formula	symmetry	system	method	work function φ [eV]
Ni3Bi2Te2	-	(001) film, about 12 Å thick (on the ordered crystal's own axes), with P for the outermost Bi	PBEsol	4.7
CuGa₂Te₄ (101)	I4̄2m, #121	15.5 Å slab	vdW-DF-cx	5.0
Lu₂Cu₂In (100)	P4/mbm, #127	10.9 Å slab	PBEsol	3.4
Nb₂CrMn (110)	Fm3̄m, #225	8.6 Å slab	MGGAC	4.5